Simulation summary

An F atom (in ClF2; bonded to Cl, and to Hf of the surface) of reacted ClF3 (split into ClF2 (on Hf and O) and F (on Hf)) on hydroxylated (001) surface of monoclinic HfO2 with 7.6 bridging OH groups per nm² (surface coverage 0.95 nm⁻²) was studied in r²SCAN+rVV10 (remark: other products may be lower), where its interatomic distance between bonded F and Cl atoms equals 1.96 angstrom, its r(F_ads–Hf_surf) equals 2.16 angstrom and its height relative to the topmost heavy atom of the surface before adsorption equals 0.9 angstrom.